Computed values

- Sr2MnCu3Ge4 (strontium manganese copper germanide) (space group C222, #21), barium substituting for strontium (Ba_Sr), 1 of 6 replaced: DFT (r2SCAN) lattice constant a 6.034 Å, lattice constant b 6.048 Å, lattice constant c 10.47 Å, mean distance from the doped site to its 16 nearest neighbours 3.358 Å, change in volume per atom 1.433 %